Computed values

When a largely disordered Be3Pt/ZrO2 stack is calculated with r²SCAN (remark: a learned potential made the glass; this method failed its lab check), the effective work function is 3.839 eV.